{"compound": "PtAg3Ta", "space_group": "Cm", "method": "DFT-PBEsol", "average volume per atom [A^3/atom]": 16}
{"compound": "Mo3VSe7Te", "space_group": "Cm", "system": "As substituting for Se (site 3 of 5), 1 in 28", "method": "r2SCAN+D3(BJ)", "substitution energy [eV]": 1.4}
{"compound": "Ga2ZnMn5", "space_group": "I4/mmm", "system": "(1 0 0) surface, slab thickness = 5.6 Å", "method": "DFT-PBEsol", "remark": "doubtful: the cells may be in different spin or electronic states, so their differences needn't come from the stated change", "magnetic moment [Bohr magnetons per atom]": 1.1}
{"compound": "PtRh6Fe", "space_group": "P4/mmm", "method": "MS-PBEl", "electronic density of states near the Fermi level (within about 0.4 eV) [states/eV per atom]": 1.171, "highest spin magnetic moment among all atomic sites [μB]": 3.149}